Computed values

LAK on r2SCAN geometries gives an O atom (bonded to 2 In and 1 Ga; 3.62 Å from the defect) at an O vacancy (charge 0; the missing O was bonded to 2 In and 1 Ga; nearest metals In at 1.7 Å, In at 2.1 Å, Ga at 2.4 Å, Ga at 3.1 Å and Ga at 3.4 Å) in amorphous InGaZnO4 generated with a cooling rate of 270 K/ps (remark: such values missed their lab check; a learned potential made the glass; the structure isn't a minimum in HSE06) a nuclear quadrupole coupling constant C_Q of ¹⁷O of 5.11 MHz.

RPBE//rev-vdW-DF2 gives the reaction Zr(N(CH3)2)2(Cp)* → Zr(N(CH3)2)2* + (Cp)* on Si-terminated ZrSi2(021) (axes c < a < b) (remark: this method puts whole depositions too far uphill) a ΔE_rxn (species adsorbed separately) of 0.34 eV.